Computed values

GGA-PBEsol predicts that rhombohedral In₂PSb (space group R3m) has an incompressibility of 52 GPa.
PET-OMAD-S (machine-learned potential) predicts that rhombohedral YAlN₂ (space group R3̄m) has an incompressibility of 200 GPa.
MACE-MPA-0 (machine-learned potential) gives tetragonal Sr₄Sb₂O (space group I4/mmm) (on the lattice of Sr4As2O) an incompressibility of 65 GPa.
PET-OMAD-S (machine-learned potential) predicts that monoclinic Sc₃B₂N₅ (space group C2/m) has an incompressibility of 146 GPa.